r²SCAN+rVV10 gives Tl2CuBeCl6 [P-1, #2] a calculated band gap of 1.0 eV.